Simulation summary

crystal & space group & system & theory & remark & result \\
\hline
single Ir adatom on Ir(111) with 1.5% in-plane biaxial tension & - & - & transition-state theory on r2SCAN+rVV10 & not checked against measurements & rate per path of hopping in the easiest direction (25 °C) 29000 s⁻¹; rate per path of hopping in the easiest direction (100 °C) 1.2e+06 s⁻¹; rate per path of hopping in the easiest direction (250 °C) 8e+07 s⁻¹; rate per path of hopping in the easiest direction (400 °C) 8.3e+08 s⁻¹ \\
TiN(001)/m-HfO$_{2}$(010)/TiN(001) stack with 3.7 extra O atoms per nm² & - & added Al atom (bonded to 5 O at 1.84 to 1.98 Å; 2.4 Å into the monoclinic HfO2(010) from the electrode's outer plane) at Al on N's site (2.4 Å into the monoclinic HfO2(010) from the electrode's outer plane) in a stack & r2SCAN & one small model of the interface; includes a wider rearrangement of the stack; atoms move off their sites & Bader charge of Al (ground state) 2.55 e; gain of electrons on the atom with a core hole (in the bands within about 1 eV of the Fermi level) 0.03 \\
Mo in place of one Si atom 2.7 Å below the Si-terminated IrSi(011) surface & - & axes b < a < c & BEEF-vdW on rescaled rev-vdW-DF2 geometries & the same calculation in rev-vdW-DF2 missed its lab check on pure metals; a whole plane shifted sideways, so it may depend on the slab's size; reference state: a whole plane shifted sideways, so it may depend on the slab's size & segregation energy (from the like site 4.5 Å deep, negative if this site is favored) -0.20 eV \\
W(110) (clean surface) & - & MoO2Cl2 adsorbed, slab cell with a surface area of 1.13 nm² & rev-vdW-DF2//r2SCAN+rVV10 & this method missed its lab check on desorption; the adsorbed molecule has a nearly broken bond & molecular adsorption energy (negative if bound) -4.60 eV \\
gas-phase bond fission of H$_{2}$O$_{2}$ yielding HO$_{2}$ + H & - & parent molecule: hydrogen peroxide & r2SCAN-D4//ωB97X-D3(BJ) & not checked against measurements & bond dissociation energy at 0 K 3.41 eV \\
trisilylamine adsorbed on bare MgO(100) & - & molecular adsorption, coverage 0.71 nm⁻² & rev-vdW-DF2//r2SCAN+rVV10 & not checked against measurements; at best metastable, as a reacted form is lower in r2SCAN+rVV10 & adsorption energy (negative if bound) -0.86 eV \\
otherwise uncovered (110) surface of GaAs & - & reaction AsH2* → AsH* + H* (decomposition of an adsorbed fragment; the group's H moves to a surface As atom that is three or more bonds from its site, and its As atom bonds to a surface As atom that is three or more bonds from its site) at two bonded surface atoms (Ga-AsH2 and As-H), lateral cell area of 1.35 nm² & r2SCAN+rVV10 & this method missed its lab check on barriers; a lower path may exist & activation barrier 1.68 eV; reverse barrier 0.03 eV \\
NbPtGe & Pnma & r2SCAN structure, axes b < a < c & HSE06 & - & ballistic conductance per area (across the (001) plane) 0.372 ×10¹⁵ S/m²; ballistic conductance per area (across the (100) plane) 0.356 ×10¹⁵ S/m²; ballistic conductance per area (across the (010) plane) 0.343 ×10¹⁵ S/m²; ballistic conductance per area (across the (110) plane) 0.337 ×10¹⁵ S/m²; ballistic conductance per area (across the (101) plane) 0.361 ×10¹⁵ S/m²; ballistic conductance per area (across the (011) plane) 0.340 ×10¹⁵ S/m² \\
an isolated pair of neutral Ru and Ag atoms & - & lowest electronic state found, relative to the separate atoms & scalar-relativistic PBE0 & not checked against measurements & interaction energy (0.35 Å apart) 8231.1 eV; interaction energy (0.4 Å apart) 5637.3 eV; interaction energy (0.45 Å apart) 4017.8 eV; interaction energy (0.5 Å apart) 2964.9 eV; interaction energy (0.6 Å apart) 1694.0 eV; interaction energy (0.7 Å apart) 980.1 eV \\
reaction Mo((CH3)3CN)2(N(CH3)2)2* → Mo((CH3)3CN)2(N(CH3)2)* + N(CH3)2* on Mo(110) precovered with 4.6 H per nm² & - & lateral cell area: 1.75 nm² & harmonic transition-state theory on RPBE//rev-vdW-DF2 & may be too fast, as any rise to the separated fragments isn't counted & log10 of the forward rate constant in s⁻¹ (200 °C) 6.6; log10 of the forward rate constant in s⁻¹ (300 °C) 7.7; log10 of the forward rate constant in s⁻¹ (400 °C) 8.6; log10 of the reaction probability per collision from the gas (300 °C, if the layer doesn't block it) -13.2 \\
the product complex of the gas-phase silylation RuCp2 + SiH4 → Ru(SiH3)Cp + CpH & - & singlet & ωB97M-V//ωB97X-D3(BJ) & not checked against measurements & enthalpy at 298 K relative to the separated reactants 48.4 kJ/mol \\
TaP & #109 & suspended (112)-oriented film, 0.65 nm in thickness,, thickness: 6 atomic layers, surfaces: nonequivalent, top termination: Ta & PBEsol + non-self-consistent spin-orbit coupling on rescaled r2SCAN geometries & functionals differ widely on its moments & density of states at the Fermi level 0.864 states/(eV atom) \\